Crystal, System, Theory, Remark, "VBM-referenced vertical level of monoclinic HfO2, charge -1 to 0 [eV]", Relaxation energy after the vertical transition from charge -1 to 0 [eV], "Offset ΔQ of the potential energy minima in the configuration coordinate diagram, 0/-1 [amu^½ Å]"
"near-interface V_O, monoclinic HfO2(001) on amorphous SiO2", "interface 2 + 1.7 Å into m-HfO2, 3 hafnium neighbours", HSE06 hybrid DFT, one site in one model; a metastable level; this method missed its lab check, 4.64, 0.94, 3.0